HSE06 hybrid DFT gives Al5AsInSb5 (space group P3m1, no. 156) a computed E_gap of 1.19 eV.
DFT (PBEsol) gives ordered Ge0.25Sn0.125Si0.625 (space group Cm, no. 8) a computed E_gap of 0.00 eV.